{"formula": "surface-hydroxylated m-ZrO2(-111) (4.5 OH_br/nm²)", "case": "S atom (bonded to 2 H, and to Zr of the surface; donating an H bond to O) of intact adsorbed H2S, coverage = 0.75/nm2", "xc": "r²SCAN ΔSCF on r²SCAN+rVV10 geometries", "remark": "not checked against measurements; at best metastable, as a reacted form is lower", "S 2p3/2 core-level shift with respect to S bound to 2 H atoms in gaseous H2S [eV]": -1.51, "initial-state contribution to the sulfur 2p3/2 chemical shift from sulfur with 2 bonded hydrogen neighbours in H2S vapour [eV]": 0.34, "S 2p3/2 core-level shift minus its initial-state part, relative to S bonded to 2 H in gas-phase H2S [eV]": -1.85}
{"formula": "wurtzite (B4) ZnO with a bare (10-10) surface", "case": "S atom (bonded to H and C, and to Zn of the surface) of intact adsorbed EtSH, coverage = 0.75/nm2", "xc": "PBEsol ΔSCF on r²SCAN+rVV10 geometries", "remark": "not checked against measurements; at best metastable, as a reacted form is lower", "binding-energy shift ΔEb of the S 2p3/2 photoelectron peak from that of S bound to H and C in gas-phase EtSH [eV]": 0.29}
{"formula": "GaN(10-10), with one NH2 on each top Ga and one H on each top N", "case": "S atom (in SH; bonded to H, and to Ga of the surface; accepting 2 H bonds from N, donating an H bond to N) of the adsorbed product of the step NH2* + H2S → SH* + NH3, coverage 1.01 per nm²", "xc": "HSE06 ΔSCF on r²SCAN+rVV10 geometries", "remark": "not checked against measurements; the product may have lower forms", "S 2p3/2 core-level shift with respect to S bound to 2 H atoms in gaseous H2S [eV]": -4.02}